Computed values

## bare Ru(0001) versus amorphous Al2O3 with 7.2 OH per nm², initial uptake of trimethylaluminium after the inhibitor bis(dimethylamino)dimethylsilane (100 Pa; a full layer wherever it stays), precursor at 10 Pa
transition-state theory on r2SCAN+rVV10 (no better than guessing on published processes) results
remark: this method missed its lab check on sticking probabilities; first steps on ideal surfaces, not a film's selectivity; one patch of a glass that a learned potential made; the slab has a lower form; this approach missed its lab check on selectivity; uptake on Ru(0001) may be too high
log10 of the uptake rate on Ru(0001) over that on Al2O3 (150 °C): 0.0